Simulation summary

an adlayer of CH₃O on the Si-terminated (111) surface of CoSi₂ (lateral cell area: 1.12 nm²) was studied in r2SCAN+rVV10//rev-vdW-DF2 (remark: not checked against measurements; the surface itself rearranges; at best metastable in rev-vdW-DF2; may be far too high, as forms that rebuild the surface were set aside), where its average formation energy ΔE_form per adsorbed species at 13.5 adsorbates/nm², with gaseous CH₄, H₂O and H₂ as references equals 1.16 eV. an adlayer of iPr-amd on Ni/Si-terminated NiSi(111) (1.54 nm² cell, iPr-amd: N,N'-diisopropylacetamidinate) was studied in RPBE//rev-vdW-DF2 (remark: not checked against measurements), where its average formation energy ΔE_form per adsorbed species at 0.6 adsorbates/nm², with gaseous CH₄, NH₃ and H₂ as references equals 8.19 eV, its average formation energy ΔE_form per adsorbed species at 1.3 adsorbates/nm², with gaseous CH₄, NH₃ and H₂ as references equals 8.13 eV, its average formation energy ΔE_form per adsorbed species at 1.9 adsorbates/nm², with gaseous CH₄, NH₃ and H₂ as references equals 9.00 eV and its average formation energy ΔE_form per adsorbed species at 2.6 adsorbates/nm², with gaseous CH₄, NH₃ and H₂ as references equals 9.55 eV.